Calculated properties

Q: What does r2SCAN+D3(BJ) give for Pt3TeSe5 (space group P3m1, no. 156) ((0001) biaxial strain, ε = +2.4%)?
A: The energy relative to the unstrained structure is 12.70 meV atom⁻¹ and the direction-averaged in-plane stress σ_ip (positive for tension) is 3.932 GPa.

Task: estimate the PET-OMat-S (machine-learned potential) result for MoPt2Si3 (space group Pmc21) (-0.75% uniaxial strain along [001]).
Answer: energy relative to the unstrained structure 0.556 meV atom⁻¹ and axial stress under uniaxial loading (tensile positive) -1.675 GPa

Q: What does DFT (LDA) give for CsNaCl2 (space group R-3m) (+3% biaxial strain in the (0001) plane)?
A: The energy relative to the unstrained structure is 4.168 meV atom⁻¹ and the direction-averaged in-plane stress σ_ip (positive for tension) is 0.745 GPa.

Q: What does SevenNet-0 (machine-learned potential) give for KAuS (space group Cmcm, no. 63) (uniaxial strain ε = -2.4% along [001]) (remark: doubtful: it relaxed to a cell whose proportions differ from the given one's by over 8%)?
A: The energy relative to the unstrained structure is 0.353 meV atom⁻¹ and the axial stress under uniaxial loading (tensile positive) is -0.136 GPa.

Task: estimate the MACE-MPA-0 (machine-learned potential) result for TiWO5 (space group Amm2, no. 38) (biaxially strained by +3% in the (010) plane, cell otherwise fixed).
Answer: energy relative to the unstrained structure 32.23 meV atom⁻¹ and direction-averaged in-plane stress σ_ip (positive for tension) 11.88 GPa

Q: What does CHGNet 0.3.0 (machine-learned potential) give for ZrTi3O8 (space group Cm) (+3% biaxial strain in the (010) plane)?
A: The energy relative to the unstrained structure is 13.01 meV atom⁻¹ and the direction-averaged in-plane stress σ_ip (positive for tension) is 5.316 GPa.

Q: What does DFT (PBE) give for CsKTeCl6 (space group F-43m, no. 216) (uniaxially strained by +2% along [110], zero transverse strain)?
A: The energy relative to the unstrained structure is -0.496 meV atom⁻¹ and the axial stress under uniaxial loading (tensile positive) is 0.200 GPa.

Q: What does GFN1-xTB (tight binding) give for SnSi11 (space group Cm, no. 8) ((001) biaxial strain, ε = -1.5%)?
A: The energy relative to the unstrained structure is 4.290 meV atom⁻¹ and the direction-averaged in-plane stress σ_ip (positive for tension) is -2.043 GPa.